We ran CCSD(T)//ωB97X-D3(BJ) on the gas-phase ion-pair formation e⁻ + SiCl2Br2 → SiCl2Br⁺ + Br⁻ + e⁻ (remark: not checked against measurements) and found that its thermodynamic energy threshold E_thr at 0 K is 8.33 eV.
We ran PBE0-D3(BJ)//ωB97X-D3(BJ) on the gas-phase dissociative ionization e⁻ + CFBr2I → CBr2I + F⁺ + 2 e⁻ and found that its thermodynamic energy threshold E_thr at 0 K is 21.64 eV.
When the gas-phase DEA reaction TiH2Cl + e⁻ → TiHCl⁻ + H is calculated with r2SCAN-D4//ωB97X-D3(BJ) (remark: not checked against measurements; a ground state's spin is unsure), the thermodynamic energy threshold E_thr at 0 K is 1.46 eV.
We ran PBE0-D3(BJ)//ωB97X-D3(BJ) on the gas-phase dissociative ionization e⁻ + GaCl(NMe2) → GaCl⁺ + NMe2 + 2 e⁻ (remark: not checked against measurements) and found that its thermodynamic energy threshold E_thr at 0 K is 10.63 eV.
We ran PBE0-D3(BJ)//ωB97X-D3(BJ) on the gas-phase electron-impact dissociative ionization e + SiH(NCO) → SiH⁺ + NCO + 2e (remark: not checked against measurements) and found that its thermodynamic energy threshold E_thr at 0 K is 12.74 eV.
When the gas-phase DEA reaction AlF2(NH2) + e⁻ → AlF(NH2)⁻ + F is calculated with ωB97M-V//ωB97X-D3(BJ) (remark: not checked against measurements), the thermodynamic energy threshold E_thr at 0 K is 5.29 eV.
We ran CCSD(T)//ωB97X-D3(BJ) on the EI fragmentation MoF2(NH2) + e⁻ → [NH2]⁺ + MoF2 + 2e⁻ (gas phase) (remark: not checked against measurements) and found that its thermodynamic energy threshold E_thr at 0 K is 14.90 eV.
When the gas-phase dissociative ionization e⁻ + BCl2(acac) → BCl2⁺ + acac + 2 e⁻ (acac: acetylacetonato) is calculated with PBE0-D3(BJ)//ωB97X-D3(BJ) (remark: not checked against measurements), the thermodynamic energy threshold E_thr at 0 K is 13.08 eV.
We ran ωB97M-V//ωB97X-D3(BJ) on the gas-phase ion-pair formation e⁻ + MoCp2F2 → MoCpF2⁺ + Cp⁻ + e⁻ (remark: not checked against measurements; a ground state's spin is unsure) and found that its thermodynamic energy threshold E_thr at 0 K is 7.80 eV.
When the dissociation of an isolated OsO2 molecule into OsO and O⁻ upon capture of a free electron is calculated with B2GP-PLYP-D3(BJ)//ωB97X-D3(BJ) (remark: not checked against measurements; a ground state's spin is unsure; lacks the spin-orbit correction), the thermodynamic energy threshold E_thr at 0 K is 5.32 eV.
We ran ωB97M-V//ωB97X-D3(BJ) on the gas-phase ion-pair formation e⁻ + Mn(MeCp)(CO)2 → Mn(CO)2⁺ + MeCp⁻ + e⁻ (remark: not checked against measurements; a ground state's spin is unsure) and found that its thermodynamic energy threshold E_thr at 0 K is 8.26 eV.
We ran B2GP-PLYP-D3(BJ)//ωB97X-D3(BJ) on the gas-phase ion-pair formation e⁻ + SiMe3(NHMe) → SiMe2(NHMe)⁺ + CH3⁻ + e⁻ (remark: not checked against measurements) and found that its thermodynamic energy threshold E_thr at 0 K is 9.30 eV.
We ran ωB97M-V//ωB97X-D3(BJ) on dissociative electron attachment to gas-phase Si(CF3)Cl2 producing SiCl2⁻ and CF3 (remark: not checked against measurements) and found that its thermodynamic energy threshold E_thr at 0 K is 0.54 eV.
We ran CCSD(T)//ωB97X-D3(BJ) on the dissociation of an isolated WF4Cl molecule into WF4 and Cl⁻ upon capture of a free electron (remark: not checked against measurements) and found that its thermodynamic energy threshold E_thr at 0 K is -0.40 eV.
We ran B2GP-PLYP-D3(BJ)//ωB97X-D3(BJ) on electron-impact polar dissociation of Rh(N2) gas to Rh⁻ + N2⁺ (remark: not checked against measurements; an atom's spin-orbit lowering may be too small) and found that its thermodynamic energy threshold E_thr at 0 K is 15.58 eV.
We ran PBE0-D3(BJ)//ωB97X-D3(BJ) on dissociative electron attachment to gas-phase Ni(CO)3(N2) producing Ni(CO)2(N2)⁻ and CO (remark: not checked against measurements; the double hybrid and the other functionals disagree) and found that its thermodynamic energy threshold E_thr at 0 K is 0.13 eV.